PBE run on AgInTe2 (space group P-4m2, tetragonal), +2.4% [001]/[110] shear strain finished: mean nearest-neighbour distance = 2.806 Å, shortest In nearest-neighbour distance = 2.853 Å, largest In–ligand distance in the first coordination shell = 2.865 Å
PBEsol run on HfSiC2 (space group P63mc, hexagonal), under biaxial strain of +1.5% in the (10-10) plane (remark: doubtful) finished: static dielectric constant = 19
r²SCAN run on SnSi3 (space group R3m, rhombohedral), in the GeSi3 lattice finished: mean nearest-neighbour distance = 2.321 Å, mean distance d_avg of the 4 nearest atoms from the Sn site = 2.451 Å
r²SCAN run on InGa3Al2N6 (space group Pm, monoclinic), uniaxial strain ε = +2% along [010] finished: theoretical bandgap energy = 1.9 eV